* Ni3Si (nickel silicide) (Pm-3m), point defect As_Ni, site fraction 1/24: r2SCAN substitution energy 1.91 eV
* MgZr6N (magnesium zirconium nitride) (P-1), neutral point defect Va_Zr (14-fold site), 24-atom simulation cell, with respect to the elemental phases: PET-OMat-S (machine-learned potential) formation energy 2.56 eV
* Ag-Ga compound Ag8Ga3 (C2/m): r2SCAN mean distance from Ga to its 12 nearest neighbours 2.882 Å
* Rb3KZnP2 (R3m): PBEsol bulk modulus 17 GPa
* BaSr8As6 (barium strontium arsenide) (R-3): r2SCAN computed widest gap near the Fermi level 0.822 eV, computed gap between filled and empty levels 0.822 eV
* MgCd4Se5 (magnesium cadmium selenide), slab cut parallel to the (010) plane, roughly 9 Å in thickness, corresponding to a {110} face of the cubic parent: HISS computed smallest direct gap 2.901 eV
* Au4Sn2Bi3 (C2/m), (110) surface, 7.9 Å film: r2SCAN surface energy 0.45 J/m²
* Ta-Co compound Ta4Co5 (I4/mmm), (100) face, 8.0-Å-thick slab: r2SCAN work function 3.94 eV
* MgAg2SnTe3Se (Cm): LDA (remark: doubtful: it includes the strain energy of another functional's geometry) energy of mixing from MgAg2SnTe4 and MgAg2SnSe4 in the I-42m structure 4.507 meV/atom
* Cd2Hg3Te5 (cadmium mercury telluride) (Cm), neutral point defect Va_Cd, 30-atom simulation cell, with respect to the elemental phases: r2SCAN (remark: doubtful) formation energy 2.39 eV
* Mo-Pt compound MoPt4 (I4/mmm), (110) face, 5.8-Å-thick slab: PBEsol computed band gap 0.00 eV
* ScPtGe (scandium platinum germanide) (Pnma), neutral point defect Sc_i, supercell size: 24 atoms: r2SCAN (remark: doubtful: the cell, or its vacuum, may be too small for this result) density of states within about 0.4 eV of the Fermi level 0.359 states/eV per atom
* Hg2Zn3Te5 (R3m), (11-20) surface, 4.4 Å film: PBEsol computed band gap 1.77 eV
* RaSr3S4 (Cmmm): PBEsol formation energy -2.10 eV per atom
* Ag2SiS3 (P21/c), Au substituting for Ag (3-fold site), 1 in 8: DD-PBE0 computed widest gap near the Fermi level 2.783 eV, computed gap between filled and empty levels 2.783 eV
* Au-Ga-Sn compound Au3GaSn (P21/m), (100) face, 10.9-Å-thick slab: PBEsol surface energy 0.53 J/m²